rhombohedral La₂PbI₂ (No. 166), (001) biaxial strain, ε = +0.5% by rev-vdW-DF2 → E(ε) − E(0) 0.306 meV per atom, average in-plane stress (tensile positive) 0.257 GPa
Fe3CoNi8 (Cmmm), +1.5% biaxial strain in the (001) plane, other dimensions held by PET-OMat-S (machine-learned potential) → E(ε) − E(0) 6.008 meV per atom, average in-plane stress (tensile positive) 5.718 GPa
monoclinic CaCdNb₄O₁₂ (No. 12), -1.5% strain applied along the [010] axis by DFT (PBEsol) → E(ε) − E(0) 1.676 meV per atom, applied uniaxial stress (σ > 0 for tension) -2.641 GPa
orthorhombic CSi₅ (No. 21), (010) biaxial strain, ε = +4.5% by DFT (PBEsol) → E(ε) − E(0) 37.71 meV per atom, average in-plane stress (tensile positive) 7.725 GPa
SnGeSeTe (R3m), +2% biaxial strain in the (10-10) plane, other dimensions held by r2SCAN meta-GGA → E(ε) − E(0) 4.736 meV per atom, average in-plane stress (tensile positive) 1.362 GPa
monoclinic Ca₅Pt₄ (No. 12), (001) in-plane biaxial strain of +2.25%, no out-of-plane cell relaxation by DFT (PBEsol) → E(ε) − E(0) 9.606 meV per atom, average in-plane stress (tensile positive) 2.881 GPa
rhombohedral MgLa₄Ag₂Zn (No. 166), -0.5% strain applied along the [0001] axis by PET-OMat-S (machine-learned potential) → E(ε) − E(0) 0.139 meV per atom, applied uniaxial stress (σ > 0 for tension) -0.318 GPa
triclinic PtSCl₂ (No. 2), (100) in-plane biaxial strain of +2.4%, no out-of-plane cell relaxation by rev-vdW-DF2 → E(ε) − E(0) 3.869 meV per atom, average in-plane stress (tensile positive) 1.334 GPa
rhombohedral aluminium carbide, [0001]–[112̄0] shear strain: +1.12% by SevenNet-l3i5+D3(BJ) (machine-learned potential) → E(ε) − E(0) 0.453 meV per atom, τ 1.139 GPa
epsilon-cobalt (No. 213), (001) in-plane biaxial strain of -3.6%, no out-of-plane cell relaxation by EAM (force field) → E(ε) − E(0) 44.21 meV per atom, average in-plane stress (tensile positive) -19.08 GPa
orthorhombic B₆NP₅ (No. 25), (001) biaxial strain, ε = +3% by PET-MAD-S 1.6 (machine-learned potential) → E(ε) − E(0) 22.92 meV per atom, average in-plane stress (tensile positive) 10.95 GPa
monoclinic cobalt sesquiselenide (No. 11), +0.5% strain applied along the [001] axis by PET-OMat-S (machine-learned potential) → E(ε) − E(0) 0.076 meV per atom, applied uniaxial stress (σ > 0 for tension) 0.277 GPa
tetragonal LaAgSbF (No. 129), -3% strain along the [001] axis, no transverse cell relaxation by r2SCAN meta-GGA → E(ε) − E(0) 5.782 meV per atom, applied uniaxial stress (σ > 0 for tension) -2.736 GPa
Hf5RhRu4 (P4/mmm), +1% biaxial strain in the (001) plane by DFT (PBEsol) → E(ε) − E(0) 4.114 meV per atom, average in-plane stress (tensile positive) 4.076 GPa
hexagonal Eu₂AgAuAs₂ (No. 187), +2% strain applied along the [11̄00] axis by MACE-MPA-0 (machine-learned potential) → E(ε) − E(0) 2.167 meV per atom, applied uniaxial stress (σ > 0 for tension) 1.414 GPa
KLiZn3O4 (Cm), +1% biaxial strain in the (001) plane by PET-MAD-S 1.6 (machine-learned potential) → E(ε) − E(0) 0.999 meV per atom, average in-plane stress (tensile positive) 1.294 GPa